Simulation summary

Calculations on tetragonal ZrTi2Co3 (space group P4/mmm) with r2SCAN yield a mean Bader basin volume (Zr) of 14.2 Å³, a mean Bader basin volume (Ti) of 10.0 Å³ and a mean Bader basin volume (Co) of 17.2 Å³.